Calculated properties

Calculations on tetragonal Cu2(NH3)4SO4 in I-4 with r2SCAN, with a whole hole yield a cross-section σ at the first oxygen K-edge NEXAFS peak with a full 1s hole of 2.017 Mb, a photon energy of the first O K-edge NEXAFS peak (FCH) of 535.5 eV, a first inflection point of the O K-edge with a full core hole of 535.0 eV and an energy of the strongest O K-edge peak (full core hole) of 536.5 eV.

Calculations on monoclinic CuCoO2 in C2/m with r2SCAN, with a whole hole yield a cross-section σ at the first oxygen K-edge NEXAFS peak with a full 1s hole of 0.501 Mb, a photon energy of the first O K-edge NEXAFS peak (FCH) of 530.0 eV, a first inflection point of the O K-edge with a full core hole of 529.6 eV and an energy of the strongest O K-edge peak (full core hole) of 538.3 eV.